LDA gives Zn2PdRu (No. 25) an a-axis length of 2.654 Å, a unit-cell edge length b of 4.137 Å, a unit-cell parameter c of 4.868 Å, a mass density of 10.51 g cm⁻³, a mean nearest-neighbour (NN) spacing of 2.592 Å and a shortest Pd nearest-neighbour distance of 2.605 Å.
GGA-PBE gives Ti2LaKO6 (No. 38) (ε_[001] = +1%, uniaxial) an a-axis length of 7.834 Å, a unit-cell edge length b of 5.590 Å, a unit-cell parameter c of 5.661 Å, a mass density of 4.953 g cm⁻³, a mean nearest-neighbour (NN) spacing of 2.060 Å and a shortest Ti nearest-neighbour distance of 1.886 Å.
PBE+U predicts that NbCoF6 (No. 132) has an a-axis length of 4.843 Å and a unit-cell parameter c of 8.536 Å.
GGA-PBEsol predicts that Ti3NbSi4 (No. 47) (-1.2% biaxial strain parallel to (001)) has an a-axis length of 3.506 Å, a unit-cell edge length b of 4.262 Å, a unit-cell parameter c of 7.658 Å, a mass density of 5.062 g cm⁻³, a mean nearest-neighbour (NN) spacing of 2.586 Å and a shortest Si nearest-neighbour distance of 2.568 Å.